Calculated properties

| Crystal | Symmetry | Case | Functional | Remark | Result |
|---|---|---|---|---|---|
| (100)-oriented orthorhombic HfSnO4 surface | Cmmm, orthorhombic | 13.4 Å thick | PBEsol | - | calculated direct band gap 1.551 eV |
| monoclinic WMoS2Se2 | Pm, monoclinic | neutral missing molybdenum atom (VMo) (site 2 of 2), 24-atom simulation cell | LDA | - | calculated E_LUMO − E_HOMO 0.038 eV |
| orthorhombic PdZnAl4 | I222, orthorhombic | -1.2% biaxial strain in the (100) plane | PBE | - | lattice parameter a 4.961 Å; unit-cell parameter b 6.162 Å; c lattice constant 6.297 Å |
| L12 LiAu3 | - | - | PBE | doubtful: it includes the strain energy of another functional's geometry | formation energy from the elements -0.35 eV/atom |
| (11-20)-oriented trigonal InBPSb surface | P3m1, trigonal | 3.9 Å thick | PBE | - | calculated direct band gap 0.958 eV |
| In2AlBO6 | R32 | - | PBE | - | average electron effective mass 0.32 m0 |
| (10-10)-oriented hexagonal WCu5 surface | P6322, hexagonal | 7.8 Å thick | r2SCAN | - | DOS near EF (about ±0.2 eV) 0.775 states/eV per atom |
| Janus SnSSe | - | arsenic incorporated on the sulfur sublattice (AsS), 1/9 substitution | PBE+D3(BJ) | - | ΔE_sub 1.58 eV |
| W3MoO12 | Cm | N substituting for O (site 6 of 7), 8.33% N | LDA | doubtful: the cells may differ in a second way, such as a distortion that only some of them made, so their differences needn't come from the stated change | calculated max. energy gap near EF 0.419 eV; calculated E_LUMO − E_HOMO 0.000 eV |
| In2Sc3GaN6 | Cm | - | MACE-MPA-0 (machine-learned potential) | - | V/N 14.5 Å³/atom |
| (110)-oriented B2 potassium chloride surface | - | 16.3 Å thick | PBE | - | average distance from each atom to its closest neighbor 3.290 Å; slab thickness between the outermost nuclei 13.58 Å; closest atom–atom distance 3.258 Å |
| (110)-oriented cubic Li2AgAl surface | F-43m, cubic | 8.8 Å thick | PBE | doubtful: it includes the strain energy of another functional's geometry | surface energy σ 0.91 J/m² |
| monoclinic Pd3PtGe2Si2 | Pm, monoclinic | - | PBE | - | V/N 16.1 Å³/atom |
| hexagonal RbAlSiO4 | P63, hexagonal | neutral missing rubidium atom (VRb), 42-atom simulation cell | PBE | - | calculated max. energy gap near EF 4.649 eV; calculated E_LUMO − E_HOMO 0.000 eV |
| orthorhombic MgGeN2 | Pna21 | (100) surface, 11.0 Å film | PBE | - | E_vac − E_VBM 4.81 eV |
| hexagonal NaSnSb | P63mc, hexagonal | neutral antisite tin on the sodium sublattice (SnNa), 24-atom simulation cell | PBEsol | - | calculated E_LUMO − E_HOMO 0.000 eV |